Computed values

Calculations on Sb incorporated on the Sn sublattice (site 1 of 2) in SnGe$_{4}$ [Cm] (1 in 6) with PBE+D3(BJ) (remark: doubtful: it includes the strain energy of another functional's geometry) yield a substitutional energy of 0.5 eV. Calculations on the (001) Nb$_{3}$CN$_{2}$ surface [Immm] (9.5 Å film) with LDA (VWN) (remark: doubtful: it includes the strain energy of another functional's geometry) yield a surface energy γ of 2.3 J m⁻². With GGA-PBEsol, we obtain for the (110) FePtNi$_{2}$ surface [Imma] (6.3 Å film) an average nearest-neighbor distance of 2.495 angstrom, a film thickness t from the outermost nuclear positions of 4.281 angstrom and a minimum atomic pair distance r$_{min}$ of 2.469 angstrom. Calculations on GST-124 (GeSb$_{2}$Te$_{4}$) [R3m] with r²SCAN yield a unit-cell edge length a of 4.259 angstrom and a lattice parameter c of 43.23 angstrom. Calculations on AgAlSeTe [Cc] with GGA-PBE yield a formation energy from the elements of -0.5 eV/atom. With GGA-PBE, we obtain for the (100) surface plane of molybdenum diphosphide (MoP$_{2}$) [C2/m] (3.7 Å film) a WF of 4.6 eV. Calculations on Ti$_{2}$SnO$_{6}$ [C222] with rigid-ion Morse (force field) yield a V/N of 21 A^3/atom. Calculations on the (001) pyrite-type palladium diarsenide surface (8.9 Å film) with r²SCAN yield a WF of 5.0 eV. With r²SCAN, we obtain for Hf incorporated on the Ti sublattice in TiCrC$_{2}$ [R$\bar{3}$m] (1 in 7) a spin polarization near the Fermi level of 66.34 %, a total spin moment m$_{s}$ of the cell of 12.57 Bohr magnetons and a maximum spin magnetic moment on a single atom of 1.813 Bohr magnetons. Calculations on the (111) surface plane of dicopper oxide (Cu$_{2}$O) [Pn$\bar{3}$m] (9.8 Å film) with rigid-ion Morse (force field) yield a surface energy γ of 0.7 J m⁻². With GGA-PBE, we obtain for the (11$\bar{2}$0) In$_{4}$GaSb$_{5}$ surface [R3m] (7.0 Å film) a surface energy γ of 0.4 J m⁻². With r²SCAN, we obtain for N incorporated on the O sublattice (next to 1 W) in WMoO$_{6}$ [P4cc] (1 in 24) a substitutional energy of 5.0 eV. Calculations on SiGe [Pm] with GGA-PBE yield a V/N of 22 A^3/atom. With GGA-PBE, we obtain for In$_{4}$AlAs$_{5}$ [R3m] a V/N of 28 A^3/atom. With LDA, we obtain for a sheet of ZrSe2 [P63/mmc] (1 layer) (remark: doubtful: it includes the strain energy of another functional's geometry) a formation energy from the elements of -1.1 eV/atom. With HSE, we obtain for As incorporated on the S sublattice in Al$_{4}$Se$_{3}$S [P3m1] (25% As) a computed largest eigenvalue gap in the neighborhood of the Fermi level of 0.944 eV, a computed HOMO-LUMO energy gap ΔE$_{HL}$ of 0.047 eV and a maximum spin magnetic moment on a single atom of 0.230 Bohr magnetons. With r²SCAN+D3(BJ), we obtain for a 2D slab of W$_{4}$Se$_{7}$S [R3m] (1 layer) (remark: doubtful) an E$_{vac}$ − E$_{VBM}$ of 5.3 eV. Calculations on the (10$\bar{1}$0) ScGaN$_{2}$ surface [R$\bar{3}$m] (4.5 Å film) with GGA-PBEsol yield a surface energy γ of 2.3 J m⁻². Calculations on C [Fd-3m] with rSCAN yield a polycrystalline longitudinal sound velocity of 18.34 km s⁻¹, a polycrystalline transverse sound velocity of 12.49 km s⁻¹ and an elastic-constant Debye temperature T$_{D}$ of 2279 K. Experimentally, it has a longitudinal speed of sound of 17.5 km/s (diamond), a transverse speed of sound of 12.3 km/s (diamond, derived from measured elastic constants) and a Debye temperature of 2230 K (diamond, low-temperature value). Calculations on a 2D slab of MgGeBr$_{6}$ [R3] (2 layers) with PBEsol+D3(BJ) (remark: doubtful) yield an electron effective mass of 0.87 m_e. Calculations on AgAlOSe [R3m] with LDA (remark: doubtful) yield a DOS near E$_{F}$ (about ±0.4 eV) of 0.233 states/eV per atom. Calculations on a 2D slab of boron monophosphide (BP) [P6$_{3}$/mmc] (1 layer) with rev-vdW-DF2 yield a computed E$_{g}$ of 0.9 eV. In the lab, bulk BP (F-43m) shows a band gap of 2.1 eV (indirect). With GGA-PBE, we obtain for a neutral Li monovacancy in LiRuGa$_{4}$ [P4/mmm] (24-atom cell, from the pure elements) an energy of formation of 1.0 eV. Calculations on a sheet of SnSb2Se2Te2 [R3m] (1 layer) with HSE yield a computed E$_{g}$ of 0.6 eV. Calculations on SnGeS$_{4}$ [P2/m] with PBE+D3(BJ) (remark: without LO-TO splitting) yield a highest Γ-point phonon frequency of 361 cm^-1. With rev-vdW-DF2, we obtain for a sheet of CrPt3Se8 [P2/m] (1 layer) a WF of 5.5 eV. Calculations on SnGeSi$_{6}$O$_{16}$ [C2/m] with r²SCAN yield an electron effective mass of 0.42 m_e. Calculations on Hf$_{4}$C$_{3}$N [R$\bar{3}$m] with GGA-PBEsol yield a unit-cell edge length a of 3.242 angstrom and a lattice parameter c of 31.69 angstrom. With GGA-PBEsol, we obtain for a neutral Al monovacancy (6-fold site) in TbAl$_{4}$ [Imma] (30-atom cell, Al-rich) an energy of formation of 1.6 eV. Calculations on a 2D slab of magnesium tetrahydroaluminate (MgAl$_{2}$H$_{8}$) [P$\bar{3}$m1] (3 layers) with r²SCAN+D3(BJ) yield a cleavage energy E$_{cl}$ of 0.4 J m⁻². With SevenNet-0 (machine-learned potential), we obtain for Zn$_{5}$SeTe$_{4}$ [R3m] a K$_{0}$ of 45 GPa. With GGA-PBE, we obtain for the (11$\bar{2}$0) Mg$_{2}$PCl surface [P$\bar{6}$m2] (13.4 Å film) (remark: doubtful: it includes the strain energy of another functional's geometry) a surface energy γ of 0.2 J m⁻².